1. Lu2GaP3 (P-6m2): PET-OMat-S (machine-learned potential) formation energy -0.86 eV per atom
2. B2 ZrPd: EAM (force field) volume 19.6 Å³ per atom
3. In2Ga3AlN6 (P3m1): SevenNet-0+D3(BJ) (machine-learned potential) lowest optical phonon at the zone centre (negative if imaginary) 56.78 cm⁻¹
4. HfTi3Si4 (Pm), +1.2% uniaxial strain along [001]: PBEsol computed band gap 0.00 eV
5. rhombohedral TiHfCN (No. 160): PBEsol volume 10.7 Å³ per atom
6. monoclinic TaWSi4 (No. 12), uniaxially strained by +3% along [100], zero transverse strain: SevenNet-l3i5 (machine-learned potential) energy relative to the unstrained cell 13.89 meV/atom, uniaxial stress, positive in tension 9.852 GPa
7. tetragonal Sc2AsPO8 (No. 119): PBE lattice constant a 6.766 Å, lattice constant c 6.005 Å, density 3.912 g/cm³, mean distance to the nearest neighbour 1.731 Å, shortest distance from P to its first shell of neighbours 1.559 Å, longest distance from P to its first shell of neighbours 1.559 Å
8. C15 yttrium dialuminide: PBE volume 20.4 Å³ per atom